First-principles data

triclinic Lu17Al6TcO36 (lutetium aluminum technetium oxide) [No. 1] | HSE06 hybrid DFT | calculated VBM–CBM gap 2.44 eV